compound & system & theory & result \\
\hline
Cu(C$_{10}$H$_{12}$N$_2$O$_8$)²⁻ ion in water solution & distorted octahedral, doublet, ligand bound by 2 amine N and 4 carboxyl O; ligand, in any protonation state: ethylenediaminetetraacetate & ωB97M-V/SMD//B3LYP-D4 with no outer waters & lowest Wiberg bond index (WBI) among the Cu–carboxyl O bonds 0.14; largest Wiberg index of the Cu–O bonds to carboxyl donor atoms 0.22; Wiberg bond order of the Cu–N(amine) bond 0.08 \\
aqueous [Cu(C4H4O6)(H2O)3] & octahedral, doublet, ligand bound by 1 alcohol OH and 2 carboxyl O, protonated at alcohol O and coordinated alcohol O; ligand, in any protonation state: L-tartrate & ωB97M-V/SMD//B3LYP-D4 with no outer waters & lowest Wiberg bond index (WBI) among the Cu–carboxyl O bonds 0.22; largest Wiberg index of the Cu–O bonds to carboxyl donor atoms 0.24; Wiberg bond order from Cu to the ligand's alcohol OH 0.05; lowest Cu–OH2 Wiberg bond index 0.07; maximum copper–water bond order (Wiberg) 0.16 \\